formula	symmetry	theory	remark	reciprocal of the direction-averaged inverse hole effective mass [m_e]	G_Hill [GPa]	VRH-averaged elastic modulus E [GPa]	VRH Poisson's ratio	longitudinal acoustic velocity (polycrystalline average) [km/s]	transverse acoustic velocity v_T in polycrystalline form [km/s]
K2CdBr4 (potassium cadmium bromide)	#12	LDA	doubtful: it relaxed to a cell whose proportions differ from the given one's by over 8%	1.098	12.35	31.79	0.287	3.142	1.718